amorphous Al2O3 with 7.2 OH/nm², reaction O-[C3H9Si]* + ZnEt2 → O-ZnEt* + [C3H9Si]Et (ZnEt2 = diethylzinc) at a full inhibitor layer of (dimethylamino)trimethylsilane (bound by SiMe3(NMe2) + H* → SiC3H9* + C2H7N; 2.7 per nm²), cell footprint 1.11 nm² / ωB97M-V//r²SCAN+rVV10 (remark: not checked against measurements; one patch of a glass that a learned potential made; the slab has a lower form) / energy of the transition state with respect to the separated reactants 1.14 eV / activation barrier from the adsorbed state 1.95 eV / reaction energy with the products still adsorbed, referenced to the separated reactants -0.26 eV / reaction energy between isolated reactants and isolated products 0.50 eV
bare ruthenium(10-10), reaction RuO4 → RuO3* + O*, cell footprint 0.92 nm² / optB88-vdW//r²SCAN+rVV10 (remark: r2SCAN+rVV10 missed its lab check on barriers; a higher saddle may lie on the way; its electronic state is in doubt; other bonds change too; r2SCAN+rVV10's magnetism here may be an artefact) / energy of the transition state with respect to the separated reactants -6.57 eV
wurtzite-type CoO(0001) surface with a bridging OH coverage of 5.7 nm⁻² (model of the native oxide of Co), reaction O-H* + Hf(NMe2)4 → O-Hf(NMe2)3* + HNMe2 (Hf(NMe2)4 = tetrakis(dimethylamido)hafnium) at a full inhibitor layer of bis(dimethylamino)dimethylsilane (bound by SiMe2(NMe2)2 + H* → SiC4H12N* + C2H7N; 2.8 per nm²), less one molecule per cell,, cell footprint 1.40 nm² / HSE06-D3(BJ)//r²SCAN+rVV10 (remark: not checked against measurements; from a constrained structure, not a true saddle) / energy of the transition state with respect to the separated reactants -0.25 eV / activation barrier from the adsorbed state 0.60 eV
bare Pt(111), reaction Ru(acac)2(CO)2 → Ru(acac)(CO)2* + acac* (Ru(acac)2(CO)2 = bis(acetylacetonato)dicarbonylruthenium), 1.67 nm² cell / optB88-vdW//r²SCAN+rVV10 (remark: r2SCAN+rVV10 missed its lab check on barriers; a higher saddle may lie on the way; its electronic state is in doubt; the saddle may be that of another motion) / energy of the transition state with respect to the separated reactants -1.31 eV